Relaxed structures from a DFT study of interstitial H near the interface of amorphous Al2O3 on amorphous SiO2

They can include metastable forms and reference structures, such as a clean host or a free molecule. Learned potentials proposed many of the starting structures, and made any amorphous part.

A periodic cell (Al52HO148Si35, charge -1), relaxed in r2SCAN:
236
Lattice="11 0 0 0 11 0 0 0 24.3453" pbc="T T T"
Al 1.854 9.212 0.015
Al 5.379 1.063 0.069
Al 2.462 2.863 0.064
O 3.796 9.018 0.236
O 0.889 2.071 0.251
O 2.982 6.159 0.339
Si 6.985 7.504 0.278
O 4.12 2.236 0.414
Si 8.739 5.238 0.39
Al 5.854 4.893 0.62
Al 10.454 2.933 0.84
O 2.22 10.827 0.8
Al 0.495 0.52 1.113
O 7.519 4.427 1.137
O 5.95 6.609 1.205
Al 9.804 7.809 1.2
O 8.034 8.362 1.224
O 9.704 1.428 1.354
O 9.434 6.091 1.616
O 1.702 8.284 1.564
Al 3.689 10.236 1.603
O 5.123 0.263 1.681
O 2.562 3.55 1.71
Al 2.307 6.612 1.859
Al 4.128 2.933 2.129
O 5.329 4.167 2.113
O 10.838 3.611 2.416
Al 8.522 1.24 2.64
O 10.429 8.59 2.593
O 1.125 5.638 2.744
O 7.466 10.841 2.731
O 0.463 0.034 2.823
Al 7.399 9.104 2.85
O 7.064 2.297 2.942
Al 10.25 5.222 2.943
Al 1.153 9.377 2.939
Al 7.056 4.149 2.989
Al 5.36 6.851 2.951
O 5.783 8.517 2.967
Al 1.515 3.795 3.093
Al 5.914 0.898 3.214
O 3.59 6.633 3.18
O 3.019 9.948 3.184
O 4.392 2.008 3.604
O 8.678 4.423 3.695
O 1.618 2.136 3.902
O 6.314 5.663 3.933
O 8.35 8.354 4.101
O 9.351 1.272 4.161
Al 0.155 1.224 4.303
O 2.74 4.185 4.348
O 10.139 6.265 4.316
Al 10.172 8.001 4.322
O 0.944 8.578 4.5
O 5.546 10.864 4.641
Al 3.042 5.845 4.734
Al 3.847 10.342 4.67
Al 3.109 2.407 4.945
Al 9.078 5.149 5.349
O 10.733 2.753 5.536
O 2.964 0.573 5.58
O 3.567 8.831 5.572
O 0.215 10.918 5.6
Al 8.962 2.112 5.704
O 4.395 5.748 5.797
Al 6.202 5.942 5.784
Al 7.905 8.184 5.829
Al 1.876 8.348 5.933
O 1.961 6.605 6.023
Al 6.6 0.014 6.122
O 7.092 1.68 6.091
O 8.009 6.369 6.068
O 8.025 9.972 6.137
O 6.115 7.744 6.158
O 9.869 8.283 6.175
O 8.414 3.707 6.257
Al 1.625 0.138 6.631
O 3.511 2.984 6.625
O 10.383 5.359 6.614
Al 9.748 10.316 6.579
Al 4.746 8.585 6.841
O 9.403 1.061 7.048
Al 10.916 3.73 6.965
O 6.048 4.578 7.026
Al 4.269 4.564 7.233
O 5.618 10.081 7.205
Al 7.023 3.096 7.264
O 1.744 9.481 7.339
Al 9.841 6.813 7.545
O 1.498 4.164 7.585
Al 1.766 5.886 7.688
O 1.316 1.387 7.791
H 5.777 2.297 8.195
Al 2.477 2.805 8.275
O 3.439 5.888 8.26
O 10.27 10.296 8.302
O 10.236 3.022 8.448
O 0.47 6.925 8.381
Al 10.557 1.208 8.454
O 8.761 8.07 8.454
O 4.05 8.749 8.482
O 8.906 5.681 8.746
O 7.538 3.402 9.011
O 4.039 3.662 8.98
Al 2.463 9.344 9.001
Al 5.751 9.563 8.955
Al 7.792 6.913 9.344
Al 8.968 9.616 9.268
O 7.358 10.345 9.291
Al 9.129 4.03 9.367
O 6.258 7.834 9.539
Al 5.809 3.493 9.592
O 5.059 0.027 9.694
O 1.845 2.673 9.967
O 2.438 10.804 9.986
Al 3.663 5.229 10.056
O 1.7 5.383 10.185
Al 0.679 6.825 10.159
O 10.833 0.923 10.278
O 5.587 5.165 10.262
O 1.908 8.146 10.253
Al 6.662 0.61 10.464
Al 1.59 1.179 10.855
O 9.949 4.094 10.931
O 9.467 9.778 10.913
O 8.283 1.147 10.96
O 5.919 2.348 10.996
O 3.998 6.774 11.042
O 7.796 6.622 11.074
Al 5.851 6.832 11.096
O 10.329 7.189 11.135
Al 4.035 10.756 11.096
Si 9.622 0.324 11.281
Al 1.431 3.911 11.283
Si 2.948 7.895 11.562
O 3.268 4.087 11.665
O 3.697 9.238 11.842
O 5.798 10.874 11.905
O 3.106 0.912 12.083
O 7.66 3.904 12.135
Si 9.057 6.992 12.089
O 0.946 2.277 12.257
Si 9.225 4.223 12.384
Si 6.456 2.926 12.469
O 6.007 7.701 12.64
O 0.905 4.868 12.684
O 2.017 7.304 12.724
O 10.143 0.553 12.801
O 9.272 5.695 13.029
O 8.566 8.161 13.089
O 5.348 3.857 13.206
Si 3.735 3.991 13.223
O 6.844 1.667 13.434
Si 10.776 1.946 13.357
O 9.723 3.138 13.445
Si 6.112 0.205 13.452
Si 1.688 5.934 13.559
Si 3.287 1.074 13.708
Si 7.048 8.338 13.677
O 3.196 2.658 14.01
O 3.131 5.276 14.022
O 6.907 9.945 14.04
O 4.69 0.435 14.19
O 2.178 0.21 14.497
O 0.769 6.424 14.784
O 0.176 1.734 14.905
O 6.918 7.604 15.124
Si 1.091 0.625 15.618
O 0.254 10.351 16.102
Si 0.046 6.492 16.199
O 9.864 5.39 16.394
O 10.414 7.957 16.49
Si 6.857 7.772 16.717
O 1.825 1.265 16.891
O 7.165 9.36 17.051
Si 10.731 9.345 17.247
O 1.176 6.233 17.312
O 5.418 7.282 17.275
O 7.817 6.67 17.417
O 8.15 1.154 17.535
Si 8.853 5.468 17.666
O 1.738 3.694 17.818
O 8.176 3.971 17.87
Si 7.95 10.521 17.903
O 3.236 8.346 17.95
O 9.449 9.956 18.002
Si 1.926 2.152 18.211
Si 1.894 5.222 18.317
O 3.447 5.683 18.309
Si 4.236 7.117 18.331
O 0.786 9.146 18.442
Si 8.091 2.478 18.541
O 3.389 1.936 18.878
O 9.725 6.007 18.934
Si 2.256 9.017 19.043
O 0.86 1.592 19.327
O 7.127 10.58 19.295
O 6.721 2.206 19.397
O 2.803 10.458 19.48
O 9.266 2.464 19.681
O 1.124 5.295 19.753
O 4.708 7.259 19.89
Si 3.446 0.814 20.049
Si 6.492 0.783 20.168
Si 10.649 5.778 20.244
O 2.284 8.029 20.324
O 4.944 0.56 20.465
Si 0.924 1.397 20.951
Si 9.614 3.139 21.128
O 9.781 4.714 21.078
Si 3.627 7.525 21.092
O 2.52 1.345 21.297
O 10.829 6.977 21.283
O 0.29 0.058 21.593
O 7.176 0.687 21.602
O 0.057 2.578 21.614
O 3.336 6.246 22
O 4.231 8.74 21.962
O 8.43 2.861 22.187
O 9.834 9.095 22.277
Si 10.92 7.898 22.59
Si 7.885 1.469 22.801
Si 10.325 10.531 22.788
O 1.416 8.456 22.872
O 9.168 0.563 23.157
O 2.49 4.044 23.183
Si 4.833 9.283 23.329
O 5.032 10.85 23.271
Si 3.422 5.348 23.352
O 4.983 4.89 23.525
O 6.222 8.477 23.635
O 7.862 6.334 23.868
O 10.426 7.316 24.016
O 6.936 1.723 24.066
O 9.777 4.179 24.187
O 0.055 10.256 24.25

A periodic cell (Al52HO148Si35, charge +1), relaxed in r2SCAN:
236
Lattice="11 0 0 0 11 0 0 0 24.3453" pbc="T T T"
Al 2.405 8.372 0.04
Al 5.363 0.995 0.126
Al 2.514 2.906 0.141
O 2.895 6.335 0.205
Si 7.132 7.41 0.246
O 1.065 1.944 0.367
Si 8.913 5.147 0.41
O 4.208 8.689 0.363
O 4.091 2.161 0.513
Al 6.019 4.814 0.585
O 2.388 10.274 0.585
Al 0.891 0.201 0.73
Al 10.533 2.802 0.83
O 7.669 4.338 1.149
O 9.458 1.528 1.161
O 6.081 6.539 1.194
Al 9.858 7.755 1.218
O 8.097 8.303 1.248
Al 3.838 10.008 1.593
O 5.144 0.186 1.74
O 9.55 6.033 1.653
O 1.883 7.978 1.7
O 2.651 3.704 1.775
Al 2.405 6.298 1.942
O 5.455 4.111 2.087
Al 4.187 2.951 2.176
O 10.93 3.534 2.392
Al 8.513 1.258 2.538
O 0.634 10.85 2.485
O 10.523 8.527 2.589
Al 7.421 9.088 2.82
O 7.5 10.831 2.776
Al 5.456 6.761 2.931
Al 1.27 9.178 2.859
Al 7.149 4.102 2.996
Al 10.338 5.141 2.987
O 1.197 5.531 2.959
O 5.819 8.45 2.995
O 7.101 2.264 3.116
Al 5.937 0.856 3.25
Al 1.524 3.682 3.198
O 3.709 6.419 3.206
O 3.079 9.867 3.172
O 4.427 1.993 3.633
O 8.78 4.356 3.703
Al 0.33 0.859 3.886
O 9.615 1.355 3.938
O 1.652 1.994 3.913
O 6.389 5.596 3.958
O 8.396 8.403 4.095
O 10.167 6.273 4.322
Al 10.2 8.001 4.314
O 2.766 4.061 4.451
O 0.978 8.547 4.508
Al 3.879 10.276 4.673
O 5.56 10.859 4.699
Al 3.068 5.737 4.797
Al 3.167 2.33 4.983
Al 9.419 2.424 5.329
Al 9.148 5.201 5.34
O 10.86 3.405 5.359
O 0.243 10.899 5.436
O 3.008 0.522 5.594
O 3.556 8.789 5.6
Al 6.249 5.921 5.791
Al 7.878 8.224 5.794
O 4.447 5.643 5.854
O 8.357 3.652 6.05
O 8.018 6.396 6.025
Al 1.87 8.324 5.959
O 2.032 6.587 6.144
O 7.961 10.051 6.128
O 6.102 7.71 6.179
O 9.843 8.359 6.181
Al 6.48 0.026 6.257
Al 9.686 10.464 6.402
Al 1.597 0.151 6.556
O 9.509 1.29 6.683
O 3.543 2.942 6.69
O 10.295 5.503 6.748
O 6.548 1.628 6.803
Al 4.704 8.492 6.879
Al 0.019 3.962 6.981
Al 7.142 3.154 7.156
O 6.145 4.59 7.162
Al 4.356 4.516 7.3
O 1.664 9.521 7.336
O 5.552 9.974 7.252
Al 9.827 6.98 7.572
O 1.27 1.463 7.674
O 1.571 4.243 7.674
Al 1.857 5.958 7.864
Al 2.522 2.798 8.245
O 10.074 10.526 8.158
Al 10.515 1.344 8.27
O 10.151 3.155 8.347
O 3.559 5.851 8.37
O 0.465 6.999 8.451
O 8.736 8.145 8.5
O 3.942 8.725 8.511
O 8.686 5.733 8.745
O 4.257 3.559 8.972
Al 2.384 9.393 9.003
Al 5.622 9.573 8.986
O 7.477 3.241 9.09
Al 8.868 9.75 9.175
Al 9.149 4.186 9.348
O 7.229 10.358 9.306
Al 7.711 7.037 9.395
H 7.827 2.39 9.646
O 6.166 7.906 9.612
O 4.965 0.081 9.72
O 1.903 2.749 9.935
Al 5.762 3.672 9.878
O 2.363 10.86 9.982
O 10.804 1.102 10.122
Al 3.675 5.382 10.169
O 1.721 5.482 10.169
Al 0.659 6.921 10.237
O 1.877 8.238 10.319
O 5.587 5.302 10.419
Al 6.558 0.582 10.484
O 8.216 1.36 10.567
Al 1.552 1.265 10.814
O 9.395 9.99 10.8
O 9.857 4.195 10.925
Si 9.568 0.544 11.077
O 5.897 2.404 11.1
O 7.753 6.779 11.127
O 3.979 6.902 11.148
O 10.279 7.32 11.146
Al 3.95 10.826 11.128
Al 5.839 6.995 11.24
Al 1.48 3.973 11.275
Si 2.893 8.006 11.65
O 3.304 4.177 11.667
O 3.64 9.347 11.938
O 5.801 10.908 11.947
O 3.064 1.027 12.058
Si 9.024 7.147 12.13
O 0.884 2.349 12.196
O 7.631 3.958 12.178
Si 9.194 4.356 12.415
O 9.897 0.81 12.62
Si 6.444 2.979 12.591
O 0.895 4.958 12.615
O 1.935 7.39 12.768
O 6.002 7.79 12.799
O 9.228 5.828 13.037
O 8.557 8.327 13.117
Si 10.699 2.045 13.312
O 5.314 3.889 13.301
Si 3.701 4.065 13.268
Si 6.083 0.266 13.507
O 6.89 1.694 13.465
O 9.761 3.322 13.481
Si 1.621 5.997 13.583
Si 3.217 1.154 13.699
Si 7.071 8.439 13.815
O 3.087 2.741 13.989
O 3.083 5.359 14.019
O 4.649 0.58 14.169
O 6.858 10.038 14.152
O 2.121 0.239 14.429
O 0.055 1.639 14.814
O 0.661 6.404 14.785
O 7.062 7.727 15.259
Si 1.033 0.61 15.581
O 0.277 10.322 16.134
Si 10.968 6.516 16.226
O 10.31 7.981 16.446
O 9.794 5.419 16.451
O 1.781 1.346 16.777
Si 6.871 7.839 16.861
O 5.396 7.289 17.23
O 1.137 6.294 17.302
Si 10.681 9.324 17.264
O 7.093 9.415 17.308
O 8.14 1.19 17.603
O 7.797 6.723 17.573
O 1.713 3.755 17.656
Si 8.838 5.511 17.77
O 3.2 8.319 17.916
O 8.183 4.011 17.966
O 9.45 9.998 18.036
Si 1.855 2.226 18.11
Si 7.96 10.592 18.08
Si 1.866 5.24 18.264
O 3.424 5.687 18.277
Si 4.22 7.112 18.291
O 0.702 8.961 18.445
Si 8 2.517 18.6
O 3.293 1.983 18.817
O 9.758 6.051 18.997
Si 2.197 8.981 18.99
O 0.736 1.724 19.194
O 6.515 2.284 19.242
O 2.609 10.501 19.239
O 7.287 10.765 19.557
O 1.123 5.21 19.713
O 4.726 7.269 19.841
Si 3.324 0.774 19.9
O 9.049 2.417 19.858
O 4.826 0.392 20.217
Si 6.329 0.944 20.157
Si 10.681 5.716 20.286
O 2.336 8.101 20.346
Si 0.795 1.384 20.798
O 9.731 4.687 21.085
Si 3.671 7.514 21.056
O 2.383 1.219 21.169
Si 9.58 3.117 21.235
O 10.972 0.083 21.266
O 0.009 6.814 21.39
O 0.072 2.585 21.597
O 6.619 1.326 21.673
O 3.385 6.188 21.921
O 4.301 8.621 22.051
O 9.922 8.951 22.126
O 8.564 2.825 22.455
Si 10.109 10.494 22.522
Si 0.021 7.855 22.607
O 8.678 0.209 22.718
Si 7.72 1.496 22.826
O 1.529 8.343 22.925
O 2.499 4.065 23.251
Si 3.442 5.358 23.301
Si 5.058 9.141 23.344
O 5.119 10.713 23.375
O 6.475 8.359 23.506
O 4.972 4.903 23.61
O 8.001 6.217 23.883
O 10.838 10.505 23.949
O 10.497 7.335 24.05
O 6.899 1.711 24.203
O 10.026 4.174 24.216

A periodic cell (Al52HO148Si35, charge +1), relaxed in r2SCAN:
236
Lattice="11 0 0 0 11 0 0 0 24.3453" pbc="T T T"
Al 2.403 8.378 0.029
Al 5.364 0.989 0.112
Al 2.51 2.896 0.131
O 2.889 6.334 0.189
Si 7.138 7.401 0.239
O 1.06 1.937 0.373
Si 8.918 5.139 0.41
O 4.206 8.69 0.354
O 4.084 2.146 0.501
Al 6.02 4.801 0.574
O 2.385 10.277 0.586
Al 0.883 0.196 0.743
Al 10.533 2.792 0.849
O 7.671 4.331 1.141
O 9.464 1.516 1.194
O 6.083 6.53 1.18
Al 9.865 7.745 1.214
O 8.104 8.294 1.242
Al 3.835 10.002 1.589
O 5.146 0.176 1.725
O 9.555 6.026 1.653
O 1.883 7.979 1.69
O 2.654 3.695 1.765
Al 2.402 6.297 1.924
O 5.458 4.09 2.07
Al 4.188 2.936 2.164
O 10.934 3.521 2.413
O 0.631 10.841 2.499
Al 8.524 1.242 2.574
O 10.53 8.501 2.594
Al 7.433 9.066 2.823
O 7.505 10.813 2.789
Al 5.45 6.755 2.913
Al 1.268 9.168 2.861
Al 7.15 4.089 2.988
Al 10.334 5.13 2.989
O 1.206 5.524 2.952
O 5.825 8.441 2.99
O 7.103 2.249 3.116
Al 5.938 0.847 3.225
Al 1.538 3.673 3.189
O 3.704 6.416 3.182
O 3.083 9.858 3.172
O 4.431 1.985 3.628
O 8.774 4.358 3.693
Al 0.341 0.855 3.905
O 1.67 1.983 3.901
O 6.378 5.586 3.932
O 9.612 1.316 3.985
O 8.408 8.358 4.088
O 10.19 6.229 4.348
Al 10.216 7.957 4.317
O 2.769 4.057 4.453
O 0.99 8.531 4.507
Al 3.873 10.267 4.673
O 5.558 10.851 4.677
Al 3.041 5.747 4.773
Al 3.17 2.328 4.986
Al 9.143 5.136 5.346
Al 9.433 2.327 5.426
O 10.88 3.286 5.438
O 0.28 10.877 5.449
O 3.024 0.52 5.605
O 3.574 8.781 5.613
O 4.414 5.71 5.834
Al 6.237 5.9 5.753
Al 7.907 8.173 5.791
O 8.021 6.347 6.017
Al 1.879 8.313 5.962
O 8.349 3.572 6.051
O 1.998 6.575 6.131
O 7.997 10.007 6.114
O 6.129 7.692 6.186
O 9.858 8.319 6.184
Al 6.51 10.976 6.183
Al 9.741 10.38 6.414
Al 1.622 0.142 6.581
O 3.556 2.94 6.703
O 9.52 1.185 6.762
O 10.289 5.432 6.751
O 6.666 1.498 6.925
Al 4.73 8.469 6.885
Al 0.011 3.901 7.042
O 6.101 4.532 7.007
Al 7.127 3.121 7.203
O 5.598 9.961 7.244
Al 4.342 4.546 7.271
O 1.716 9.503 7.348
Al 9.811 6.881 7.606
O 1.297 1.443 7.71
O 1.577 4.227 7.697
Al 1.846 5.947 7.851
O 10.214 10.433 8.165
Al 10.547 1.294 8.329
Al 2.54 2.799 8.264
O 3.558 5.9 8.338
H 7.368 0.26 8.362
O 10.142 3.088 8.391
O 0.455 6.961 8.46
O 8.748 8.112 8.503
O 4.01 8.751 8.544
O 8.714 5.703 8.776
O 7.373 3.316 9.004
O 4.267 3.644 9.001
Al 2.428 9.388 9.016
Al 5.645 9.61 8.98
O 7.415 10.569 9.063
Al 9.029 9.681 9.176
Al 9.006 4.053 9.358
Al 7.751 7.008 9.446
O 6.29 8.062 9.695
O 5.13 0.115 9.769
Al 5.847 3.723 9.854
O 1.93 2.72 9.952
O 2.466 10.873 9.97
Al 3.718 5.372 10.136
O 10.818 0.99 10.183
O 1.763 5.465 10.168
Al 0.676 6.884 10.243
O 1.89 8.226 10.304
O 5.643 5.375 10.372
Al 6.588 0.814 10.655
Al 1.579 1.238 10.839
O 9.368 9.89 10.833
O 8.256 1.262 10.911
O 9.793 4.167 10.906
O 4.011 6.901 11.137
Al 4.019 10.834 11.145
Si 9.604 0.43 11.207
O 5.889 2.491 11.161
O 7.774 6.767 11.176
O 10.304 7.299 11.162
Al 1.522 3.962 11.28
Al 5.867 7.037 11.271
Si 2.915 7.996 11.634
O 3.33 4.183 11.692
O 3.681 9.332 11.901
O 5.79 10.972 12.009
O 3.085 0.995 12.088
O 0.922 2.356 12.199
Si 9.063 7.114 12.166
O 7.596 4.036 12.257
Si 9.191 4.322 12.406
O 0.892 4.956 12.599
O 10.132 0.63 12.714
Si 6.428 3.051 12.669
O 1.954 7.385 12.753
O 6.025 7.842 12.82
O 9.289 5.787 13.056
O 8.6 8.296 13.159
Si 10.761 2.007 13.328
Si 3.689 4.076 13.3
O 9.72 3.209 13.416
O 5.301 3.96 13.376
O 6.842 1.754 13.546
Si 6.087 0.299 13.578
Si 1.602 6.001 13.574
Si 3.226 1.137 13.731
Si 7.11 8.465 13.835
O 3.106 2.727 14.004
O 3.041 5.353 14.054
O 4.641 0.547 14.243
O 6.92 10.075 14.159
O 2.111 0.232 14.447
O 0.631 6.435 14.76
O 0.128 1.735 14.863
O 7.075 7.757 15.279
Si 1.045 0.635 15.61
O 0.231 10.372 16.143
Si 10.955 6.533 16.211
O 9.775 5.443 16.44
O 10.314 8.003 16.448
O 1.828 1.314 16.818
Si 6.868 7.854 16.877
O 5.392 7.294 17.223
O 1.131 6.284 17.276
Si 10.674 9.347 17.269
O 7.079 9.429 17.334
O 8.142 1.195 17.616
O 7.791 6.736 17.593
O 1.707 3.744 17.66
Si 8.832 5.521 17.77
O 3.198 8.323 17.91
O 8.184 4.019 17.967
Si 1.867 2.223 18.135
O 9.44 9.992 18.062
Si 7.957 10.6 18.1
Si 1.861 5.238 18.247
O 3.418 5.688 18.256
Si 4.213 7.111 18.281
O 0.712 8.99 18.436
Si 8.001 2.527 18.606
O 3.298 2.003 18.863
O 9.76 6.053 18.994
Si 2.204 8.992 18.988
O 0.742 1.716 19.211
O 6.514 2.295 19.246
O 2.63 10.506 19.25
O 7.29 10.78 19.579
O 1.127 5.222 19.702
O 4.72 7.261 19.832
Si 3.33 0.779 19.927
O 9.048 2.429 19.866
O 4.832 0.401 20.244
Si 6.33 0.961 20.171
Si 10.686 5.724 20.281
O 2.336 8.104 20.34
Si 0.794 1.377 20.816
Si 3.667 7.508 21.047
O 9.746 4.694 21.091
O 2.38 1.206 21.196
Si 9.586 3.125 21.242
O 10.968 0.08 21.286
O 0.01 6.829 21.378
O 0.074 2.583 21.607
O 6.622 1.357 21.682
O 3.377 6.18 21.909
O 4.303 8.61 22.046
O 9.905 8.95 22.143
O 8.572 2.838 22.467
Si 10.1 10.493 22.54
Si 0.019 7.858 22.605
O 8.673 0.219 22.73
Si 7.722 1.512 22.836
O 1.524 8.357 22.916
O 2.497 4.058 23.244
Si 3.439 5.352 23.29
Si 5.064 9.133 23.336
O 5.134 10.705 23.36
O 6.478 8.35 23.5
O 4.969 4.898 23.601
O 8.013 6.21 23.878
O 10.51 7.322 24.049
O 10.825 10.495 23.969
O 6.897 1.721 24.21
O 10.037 4.164 24.232

A periodic cell (Al52HO148Si35, charge -1), relaxed in r2SCAN:
236
Lattice="11 0 0 0 11 0 0 0 24.3453" pbc="T T T"
Al 2.385 8.424 0.047
Al 5.347 1.004 0.145
Al 2.498 2.921 0.152
O 2.874 6.343 0.198
Si 7.126 7.419 0.253
O 1.047 1.957 0.364
Si 8.893 5.151 0.407
O 4.193 8.698 0.352
O 4.068 2.166 0.518
Al 5.992 4.817 0.59
O 2.4 10.298 0.597
Al 0.897 0.22 0.766
Al 10.513 2.807 0.846
O 7.644 4.35 1.134
O 9.431 1.539 1.171
O 6.062 6.545 1.173
Al 9.846 7.763 1.239
O 8.089 8.311 1.252
O 9.548 6.035 1.636
Al 3.856 9.999 1.625
O 5.146 0.194 1.744
O 1.86 8.002 1.691
O 2.63 3.716 1.772
Al 2.379 6.318 1.938
O 5.429 4.111 2.077
Al 4.16 2.958 2.198
O 10.917 3.544 2.393
O 0.625 10.87 2.507
Al 8.513 1.275 2.576
O 10.512 8.545 2.598
Al 7.405 9.103 2.844
O 7.502 10.843 2.784
O 1.177 5.54 2.944
Al 5.43 6.786 2.92
O 5.785 8.48 2.915
Al 1.26 9.194 2.883
Al 7.131 4.115 3.007
Al 10.31 5.144 2.993
O 7.086 2.279 3.085
Al 1.508 3.691 3.214
O 3.685 6.44 3.177
O 3.065 9.877 3.179
Al 5.932 0.873 3.279
O 4.422 1.995 3.638
O 8.759 4.381 3.69
Al 0.331 0.879 3.932
O 1.669 1.999 3.886
O 6.371 5.619 3.913
O 9.612 1.373 3.967
O 8.377 8.389 4.094
O 10.15 6.282 4.304
Al 10.194 8.008 4.337
O 2.774 4.077 4.43
O 0.98 8.544 4.509
Al 3.864 10.282 4.693
O 5.549 10.822 4.675
Al 3.037 5.764 4.79
Al 3.165 2.34 5.005
Al 9.417 2.399 5.41
O 10.895 3.347 5.38
Al 9.149 5.209 5.362
O 0.259 10.899 5.453
O 2.991 0.531 5.597
O 3.546 8.781 5.578
O 4.415 5.726 5.819
Al 6.231 5.927 5.758
Al 7.899 8.214 5.822
O 8.004 6.387 6.018
Al 1.865 8.327 5.976
O 8.424 3.684 6.088
O 2 6.586 6.116
O 6.109 7.729 6.108
O 7.983 10.04 6.118
Al 6.504 0.026 6.242
O 9.863 8.355 6.17
Al 9.7 10.453 6.446
O 6.673 1.688 6.471
Al 1.601 0.151 6.604
O 9.533 1.264 6.736
O 3.546 2.948 6.685
O 10.354 5.521 6.701
Al 4.715 8.483 6.847
Al 0.019 3.956 7.005
O 6.093 4.55 6.972
Al 7.16 3.164 7.185
O 5.554 9.975 7.227
Al 4.345 4.541 7.275
O 1.691 9.514 7.347
Al 9.886 6.944 7.631
O 1.286 1.458 7.713
O 1.589 4.241 7.667
Al 1.889 5.952 7.851
O 10.11 10.501 8.184
Al 10.518 1.34 8.346
Al 2.537 2.811 8.284
O 3.583 5.882 8.327
O 10.198 3.15 8.375
O 0.533 7 8.456
O 8.756 8.158 8.465
O 3.965 8.64 8.459
O 8.9 5.776 8.778
O 7.476 3.501 8.931
O 4.174 3.633 8.997
Al 2.446 9.351 9.019
Al 5.673 9.504 8.981
H 5.996 1.825 9.078
Al 8.869 9.754 9.193
O 7.239 10.375 9.238
Al 9.069 4.11 9.355
Al 7.804 7.003 9.39
O 6.234 7.83 9.581
O 4.879 10.87 9.717
Al 5.855 3.452 9.794
O 1.911 2.686 9.967
O 2.317 10.786 10.019
Al 3.773 5.257 10.116
O 10.766 1.064 10.181
O 1.769 5.409 10.169
Al 0.725 6.857 10.244
Al 6.51 0.756 10.297
O 1.957 8.162 10.321
O 5.638 5.183 10.371
Al 1.525 1.193 10.83
O 8.181 1.269 10.792
O 9.422 9.91 10.815
O 9.754 4.144 10.952
O 7.827 6.713 11.117
O 4.038 6.806 11.126
Si 9.52 0.471 11.158
Al 5.894 6.852 11.187
O 10.357 7.28 11.164
Al 3.989 10.745 11.185
O 5.813 2.521 11.296
Al 1.531 3.921 11.296
Si 2.97 7.915 11.643
O 3.315 4.128 11.75
O 5.778 0.007 11.875
O 3.682 9.259 11.995
O 3.027 0.926 12.091
Si 9.09 7.092 12.125
O 0.905 2.321 12.217
O 7.58 4.054 12.411
Si 9.168 4.32 12.452
O 0.88 4.916 12.609
O 10.009 0.683 12.689
Si 6.401 3.037 12.722
O 6.048 7.707 12.737
O 2.001 7.31 12.767
O 9.311 5.801 13.066
O 8.6 8.273 13.11
Si 10.72 1.999 13.313
Si 3.686 4.013 13.347
Si 6.095 0.281 13.434
O 9.756 3.252 13.487
O 5.287 3.928 13.512
O 6.85 1.721 13.578
Si 1.607 5.945 13.575
Si 3.229 1.075 13.712
Si 7.088 8.418 13.73
O 3.09 2.653 14.036
O 6.88 10.019 14.029
O 3.003 5.269 14.124
O 4.655 0.476 14.161
O 2.146 0.174 14.5
O 0.102 1.661 14.842
O 0.629 6.425 14.755
O 7.039 7.752 15.218
Si 1.046 0.61 15.597
Si 10.951 6.53 16.19
O 0.258 10.343 16.173
O 9.784 5.43 16.452
O 10.292 7.99 16.456
O 1.776 1.332 16.824
Si 6.854 7.862 16.805
O 5.378 7.329 17.218
O 1.122 6.313 17.274
Si 10.666 9.33 17.274
O 7.085 9.436 17.273
O 7.769 6.741 17.541
O 8.144 1.204 17.603
O 1.713 3.776 17.666
Si 8.817 5.54 17.754
O 3.195 8.37 17.932
O 8.17 4.036 17.973
Si 1.85 2.248 18.121
O 9.432 9.992 18.06
Si 7.948 10.6 18.057
Si 1.849 5.273 18.245
O 3.404 5.731 18.273
Si 4.21 7.151 18.283
O 0.684 8.963 18.464
Si 7.995 2.534 18.591
O 3.286 2.01 18.84
O 9.721 6.096 18.993
Si 2.178 9.005 19.009
O 0.733 1.774 19.224
O 6.509 2.293 19.233
O 2.568 10.528 19.289
O 7.258 10.765 19.529
O 1.097 5.259 19.694
O 4.72 7.288 19.836
Si 3.308 0.802 19.921
O 9.042 2.436 19.852
Si 6.318 0.947 20.141
O 4.811 0.406 20.215
Si 10.656 5.76 20.274
O 2.331 8.111 20.353
Si 0.792 1.427 20.823
O 9.717 4.715 21.066
Si 3.669 7.527 21.058
O 2.382 1.269 21.194
Si 9.558 3.148 21.23
O 10.987 0.115 21.286
O 10.978 6.848 21.391
O 0.044 2.615 21.617
O 6.627 1.311 21.653
O 3.379 6.198 21.918
O 4.307 8.637 22.044
O 9.919 8.993 22.131
O 8.516 2.871 22.429
Si 10.121 10.532 22.545
Si 0.01 7.888 22.615
O 8.699 0.265 22.733
Si 7.703 1.526 22.821
O 1.524 8.368 22.918
O 2.49 4.071 23.246
Si 3.428 5.369 23.305
Si 5.055 9.154 23.348
O 5.123 10.726 23.374
O 6.471 8.372 23.507
O 4.959 4.912 23.599
O 8.004 6.238 23.876
O 10.856 10.526 23.964
O 10.491 7.38 24.058
O 6.865 1.745 24.178
O 10 4.169 24.21
